BaAg2SiSe4 (I-42m) / HSEsol / calculated direct band gap: 1.76 eV / density: 5.70 g cm⁻³ / decomposition energy (negative if stable): -22 meV atom⁻¹ [measured: density = 5.631 g/cm³ (tetragonal, calculated from X-ray cell)]
monoclinic La4BiO4Br (C2/m) / r²SCAN+rVV10 / net magnetization: 0.00 μB/atom
SrB2O4 (P21/c) / G0W0 from r²SCAN / minimum direct band gap Eg (G0W0 on r2SCAN): 9.48 eV / offset of the smallest direct gap above the band gap in G0W0 starting from r2SCAN: 0.00 eV
tetragonal CaCoC (P42/mmc) / r2SCAN / calculated bandgap: 0.00 eV